DFT results

Formula; Space group; Functional; Modulus of elasticity in shear [GPa]; Young's modulus [GPa]; measured
Na2Ca6Mn8Si15H3O45B; P1, no. 1; r2SCAN+U; 49; 125; -
S3O9; R3m, no. 160; r²SCAN; 2; 5; -
Sc12Cs2Ge3S12; C2/m, no. 12; r²SCAN; 36; 90; -
Bi4InTi3Cs; P6/mmm, no. 191; r2SCAN+rVV10; 16; 42; -
beta-TeO2; Pbca; r2SCAN+rVV10; 19; 50; "TeO2 (amorphous): Young's modulus = 50.7 GPa (298 K, ultrasonic); TeO2 (tetragonal, P41212): shear modulus = 20.42 GPa (293 K, Hill average from single-crystal constants, ultrasonic pulse)"
Ga10Mg3Ge3P16; P-43n, no. 218; r²SCAN; 48; 120; -
AlCuTh2; Amm2, no. 38; r²SCAN; 25; 67; -
IrGe; Pnma, no. 62; r²SCAN; 70; 186; -
Ba2Zn7(AsO4)6; P-3; r²SCAN; 10; 28; -
TiTh2La2N5; Immm, no. 71; r²SCAN; 86; 217; -
Li2V2Mo3S10; Cmcm; r²SCAN; 38; 94; -
Mg3SiO; C2/c, no. 15; r2SCAN+rVV10; 41; 100; -